First-principles data

a near-interfacial dangling bond on a C atom that replaces a top-layer Si and bonds to three other C atoms in SiO2-covered polar-face 4H-SiC (model 4) (1.1 Å inside 4H-SiC from interface 1, SiO2/4H-SiC on the (0001) Si face) was studied in r²SCAN (remark: one site in one model; shallow levels aren't counted), where its most stable defect charge state at the valence-band edge of 4H-SiC equals 1 e and its stable charge q for a Fermi energy at the 4H-SiC conduction-band edge equals 0.00 e.